Computed values

Sc7InO12 [Pm] | r²SCAN (remark: doubtful: the cell and its end members may not have kept one structure) | mixing enthalpy with respect to Pnma Sc2O3 and Pnma In2O3: 6.973 meV per atom
ScIn3O6 [Pmn21, orthorhombic] | GGA-PBEsol (remark: doubtful: the cell and its end members may not have kept one structure) | mixing enthalpy with respect to Pnma Sc2O3 and Pnma In2O3: 1.158 meV per atom